DFT results

formula & system & theory & bond length C-C (at the defect, 64-site cell, one k-point) [Å] & net spin moment [μB] \\
\hline
indium phosphide & C_P-C_P complex, defect charge +2, Cs point symmetry & DFT-r2SCAN & 1.260 & 0 \\